With a mean-field microkinetic model on r2SCAN+rVV10//rev-vdW-DF2 (worse than guessing on published processes), we obtain for the thermal ALD cycle Mo(CO)6 / purge / O3 / purge for Mo on Mo(110) (doses: 10 Pa for 2 s then 100 Pa for 10 s, with 5 s purges) (remark: this model missed its lab check; the model has no sink for the precursor's carbon, so any that stays limits growth; saturation is unsure, as dense layers rebuild the surface; unlimited, CVD-like growth from an endless supply of gas, with solid C favoured) a net Mo growth per cycle at 400 °C of 100000 atoms/nm².